Computed values

Si3N4 on the polar planes of Al0.25Ga0.75N, N atom (bonded to 2 Si at 1.73 to 1.74 Å and 1 Ga at 1.88 Å; 0.0 Å from the defect's centre; 1.1 Å into the amorphous Si3N4 from the interface at the metal face (0001) of Al0.25Ga0.75N) at an N dangling bond (backed by two Si and one Ga) (charge -1; 1.1 Å into the amorphous Si3N4 from the interface at the metal face (0001) of Al0.25Ga0.75N) in a stack; HSE06 (remark: one small model of the interface); ground-state N partial charge from intrinsic atomic orbitals: -1.08 e